DFT results

| Crystal | Space group | Functional | Remark | ΔE relative to Cmme [meV atom⁻¹] |
|---|---|---|---|---|
| InSn | Pm-3m, no. 221 | DFT-r2SCAN | doubtful | 28.80 |
| Fe2Ni | P-3m1, no. 164 | DFT-r2SCAN | doubtful: it includes the strain energy of another functional's geometry | 28.44 |